Calculations on the reaction NiCp(NO)(g) + 4 SiH3Cl(g) → NiSi2(s) + 2 SiCl2(g) + 2 C2H2(g) + CO(g) + 5 H2(g) + NH3(g) with rev-vdW-DF2 (remark: this method missed its lab check, putting depositions too far uphill) yield a reaction energy from total electronic energies of 3.76 eV, a Gibbs reaction energy at 200 °C, all gases at 1 bar each of -0.45 eV, a Gibbs reaction energy at 300 °C, all gases at 1 bar each of -1.26 eV and a Gibbs reaction energy at 400 °C, all gases at 1 bar each of -2.08 eV. Calculations on the reaction Co(CH2CHCH2)(CO)3(g) + 4 SiH3Cl(g) → CoSi2(s) + CH3CHCH2(g) + 2 SiCl2(g) + 3 CO(g) + 11/2 H2(g) with optB88-vdW//rev-vdW-DF2 (remark: this method missed its lab check, putting depositions too far uphill) yield a reaction energy from total electronic energies of 3.13 eV, a Gibbs reaction energy at 200 °C, all gases at 1 bar each of -1.19 eV, a Gibbs reaction energy at 300 °C, all gases at 1 bar each of -2.01 eV and a Gibbs reaction energy at 400 °C, all gases at 1 bar each of -2.83 eV. Calculations on the reaction Ir(acac)3(g) + 9/2 H2(g) → Ir(s) + 3 CH3CHCH2(g) + 3 CH2CO(g) + 3 H2O(g) (acac: acetylacetonate) with optB88-vdW//rev-vdW-DF2 (remark: this method missed its lab check, putting depositions too far uphill) yield a reaction energy from total electronic energies of 3.06 eV, a Gibbs reaction energy at 200 °C, all gases at 1 bar each of -0.52 eV, a Gibbs reaction energy at 300 °C, all gases at 1 bar each of -1.31 eV and a Gibbs reaction energy at 400 °C, all gases at 1 bar each of -2.07 eV. Calculations on the reaction Ru(acac)2(CO)2(g) + 6 (CH3)2NNH2(g) → Ru(s) + 6 CH3NCH2(g) + 6 HCN(g) + 6 CO(g) + 13 H2(g) (acac: acetylacetonate) with rev-vdW-DF2 (remark: this method missed its lab check, putting depositions too far uphill) yield a reaction energy from total electronic energies of 19.65 eV, a Gibbs reaction energy at 200 °C, all gases at 1 bar each of -0.93 eV, a Gibbs reaction energy at 300 °C, all gases at 1 bar each of -4.39 eV and a Gibbs reaction energy at 400 °C, all gases at 1 bar each of -7.88 eV. Calculations on the reaction 13/15 Al3Ta(s) + TaI5(g) → 14/15 Ta2Al(s) + 5/3 AlI3(s) with rev-vdW-DF2 (remark: this method missed its lab check, putting depositions too far uphill) yield a reaction energy from total electronic energies of -2.52 eV, a Gibbs reaction energy at 200 °C, all gases at 1 bar each of -1.70 eV, a Gibbs reaction energy at 300 °C, all gases at 1 bar each of -1.55 eV and a Gibbs reaction energy at 400 °C, all gases at 1 bar each of -1.40 eV. With optB88-vdW//rev-vdW-DF2, we obtain for the reaction 3 Al(CH3CH(CH2)CH3)3(g) + Ti(N(CH3)2)3Cp(g) → Al3Ti(s) + 9 CH3C(CH2)CH3(g) + 3 CH3NCH2(g) + 5/2 C2H4(g) + 7/2 H2(g) (remark: this method missed its lab check, putting depositions too far uphill) a reaction energy from total electronic energies of 10.96 eV, a Gibbs reaction energy at 200 °C, all gases at 1 bar each of -0.73 eV, a Gibbs reaction energy at 300 °C, all gases at 1 bar each of -2.85 eV and a Gibbs reaction energy at 400 °C, all gases at 1 bar each of -4.98 eV. Calculations on the reaction Rh(acac)(cod)(g) + 63/4 O2(g) → Rh(s) + 11 CO2(g) + 2 CO(g) + 19/2 H2O(g) (acac: acetylacetonate, cod: 1,5-cyclooctadiene) with RPBE//rev-vdW-DF2 (remark: this method missed its lab check, putting depositions too far uphill) yield a reaction energy from total electronic energies of -62.39 eV, a Gibbs reaction energy at 200 °C, all gases at 1 bar each of -66.24 eV, a Gibbs reaction energy at 300 °C, all gases at 1 bar each of -67.07 eV and a Gibbs reaction energy at 400 °C, all gases at 1 bar each of -67.91 eV. Calculations on the reaction 3 Mo(N(CH3)2)4(g) + 1/2 Si2Cl6(g) → Mo3Si(s) + 12 CH3NCH2(g) + 9/2 H2(g) + 3 HCl(g) with r²SCAN+rVV10//rev-vdW-DF2 (remark: this method missed its lab check, putting depositions too far uphill) yield a reaction energy from total electronic energies of 12.08 eV, a Gibbs reaction energy at 200 °C, all gases at 1 bar each of -1.17 eV, a Gibbs reaction energy at 300 °C, all gases at 1 bar each of -3.51 eV and a Gibbs reaction energy at 400 °C, all gases at 1 bar each of -5.86 eV. Calculations on the reaction MoO2Cl2(g) + 5/3 Si3H8(g) → MoSi2(s) + SiCl2(g) + 2 SiO(g) + 20/3 H2(g) with rev-vdW-DF2 (remark: this method missed its lab check, putting depositions too far uphill) yield a reaction energy from total electronic energies of 0.85 eV, a Gibbs reaction energy at 200 °C, all gases at 1 bar each of -3.24 eV, a Gibbs reaction energy at 300 °C, all gases at 1 bar each of -4.01 eV and a Gibbs reaction energy at 400 °C, all gases at 1 bar each of -4.78 eV. With rev-vdW-DF2, we obtain for the reaction Mo(acac)3(g) + 4 chd(g) → Mo(s) + 7/2 cyclo[CH2CH2CH2CH2CHCH](g) + 3 CH3CCC(CH3)O(g) + 3 CO(g) (acac: acetylacetonate, chd: 1,3-cyclohexadiene) (remark: this method missed its lab check, putting depositions too far uphill) a reaction energy from total electronic energies of 7.19 eV, a Gibbs reaction energy at 200 °C, all gases at 1 bar each of 2.84 eV, a Gibbs reaction energy at 300 °C, all gases at 1 bar each of 2.00 eV and a Gibbs reaction energy at 400 °C, all gases at 1 bar each of 1.16 eV. Calculations on the reaction Co(acac)3(g) + SiH4(g) → CoSi(s) + 9/4 CH3CHCHC(CH3)O(g) + 15/4 CO(g) + 7/2 H2(g) (acac: acetylacetonate) with RPBE//rev-vdW-DF2 (remark: this method missed its lab check, putting depositions too far uphill) yield a reaction energy from total electronic energies of 3.36 eV, a Gibbs reaction energy at 200 °C, all gases at 1 bar each of -2.95 eV, a Gibbs reaction energy at 300 °C, all gases at 1 bar each of -4.10 eV and a Gibbs reaction energy at 400 °C, all gases at 1 bar each of -5.25 eV. With RPBE//rev-vdW-DF2, we obtain for the reaction 3 [Al(N(CH3)2)3]2(g) + Ru(CO)4(g) → RuAl6(s) + 9 HN(CH3)2(g) + 9 CH3NCH2(g) + 4 CO(g) (remark: this method missed its lab check, putting depositions too far uphill) a reaction energy from total electronic energies of 13.22 eV, a Gibbs reaction energy at 200 °C, all gases at 1 bar each of -2.25 eV, a Gibbs reaction energy at 300 °C, all gases at 1 bar each of -5.20 eV and a Gibbs reaction energy at 400 °C, all gases at 1 bar each of -8.14 eV. Calculations on the reaction 2 Ni(iPr-dad)2(g) + SiCl4(g) + 2 H2(g) → Ni2Si(s) + 4 iPr-dad(g) + 4 HCl(g) (iPr-dad: 1,4-diisopropyl-1,4-diazabutadiene) with rev-vdW-DF2 (remark: this method missed its lab check, putting depositions too far uphill) yield a reaction energy from total electronic energies of 3.00 eV, a Gibbs reaction energy at 200 °C, all gases at 1 bar each of -0.11 eV, a Gibbs reaction energy at 300 °C, all gases at 1 bar each of -0.73 eV and a Gibbs reaction energy at 400 °C, all gases at 1 bar each of -1.34 eV. Calculations on the reaction 4 RuAl(s) + Ru(acac)2(CO)2(g) → 2 Al2O3(s) + 5 Ru(s) + 17/2 C(s) + 7/2 CH4(g) (acac: acetylacetonate) with optB88-vdW//rev-vdW-DF2 (remark: this method missed its lab check, putting depositions too far uphill) yield a reaction energy from total electronic energies of -19.44 eV, a Gibbs reaction energy at 200 °C, all gases at 1 bar each of -19.98 eV, a Gibbs reaction energy at 300 °C, all gases at 1 bar each of -20.04 eV and a Gibbs reaction energy at 400 °C, all gases at 1 bar each of -20.08 eV. With optB88-vdW//rev-vdW-DF2, we obtain for the reaction 1/2 NiSi(s) + SiH2Cl2(g) → 1/2 NiSi2(s) + 1/2 SiCl4(g) + H2(g) (remark: not checked against measurements) a reaction energy from total electronic energies of -0.02 eV, a Gibbs reaction energy at 200 °C, all gases at 1 bar each of -0.21 eV, a Gibbs reaction energy at 300 °C, all gases at 1 bar each of -0.24 eV and a Gibbs reaction energy at 400 °C, all gases at 1 bar each of -0.28 eV. With optB88-vdW//rev-vdW-DF2, we obtain for the reaction Nb(CH3)3Cl2(g) + 3/2 Si2H6(g) → NbSi2(s) + SiCl2(g) + 3 H2(g) + 3 CH4(g) (remark: this method missed its lab check, putting depositions too far uphill) a reaction energy from total electronic energies of -3.07 eV, a Gibbs reaction energy at 200 °C, all gases at 1 bar each of -5.20 eV, a Gibbs reaction energy at 300 °C, all gases at 1 bar each of -5.65 eV and a Gibbs reaction energy at 400 °C, all gases at 1 bar each of -6.09 eV.